With r²SCAN, we obtain for Ge$_{3}$N$_{4}$ (space group P6$_{3}$/m) (β-Si$_{3}$N$_{4}$ structure, uniaxial tensile stress along [10-10]) a smallest germanium–nitrogen separation at maximum stress between atoms that were neighbours at zero strain of 1.85 Å and a d$_{max}$(Ge–N) at peak stress over pairs that are neighbors at zero strain of 2.17 Å.